Calculated properties

Formula; Symmetry; Theory; Result
Sn2AlNi7As2; I4/mmm; r2SCAN meta-GGA; "average Bader charge of Ni -0.37 e; average Bader charge of Al 2.04 e; average Bader charge of Sn 0.41 e; average Bader charge of As -0.12 e"
InHfRu2; P4/mmm; r2SCAN meta-GGA; "average Bader charge of Ru -1.01 e; average Bader charge of Hf 1.63 e; average Bader charge of In 0.40 e"
Hf3TeBr7; Cm; r2SCAN+rVV10; "average Bader charge of Hf 1.77 e; average Bader charge of Te -0.83 e; average Bader charge of Br -0.64 e"
PbLi2GeS4; I-42m; r2SCAN meta-GGA; "average Bader charge of Li 0.89 e; average Bader charge of Pb 1.15 e; average Bader charge of Ge 1.45 e; average Bader charge of S -1.10 e"
TaAg2LaBa2O8; P4/mmm; r2SCAN meta-GGA; "average Bader charge of Ag 0.90 e; average Bader charge of Ba 1.62 e; average Bader charge of La 2.12 e; average Bader charge of Ta 2.98 e; average Bader charge of O -1.27 e"
Ca2Ba3Sb3; P63/mcm; r2SCAN+rVV10; "average Bader charge of Ba 1.11 e; average Bader charge of Ca 1.39 e; average Bader charge of Sb -1.94 e"
AuPd5Ba8; I-4; r2SCAN meta-GGA; "average Bader charge of Ba 1.11 e; average Bader charge of Pd -1.51 e; average Bader charge of Au -1.38 e"
Pd2Rh3Ca8; Cmmm; r2SCAN meta-GGA; "average Bader charge of Ca 1.24 e; average Bader charge of Rh -1.98 e; average Bader charge of Pd -2.01 e"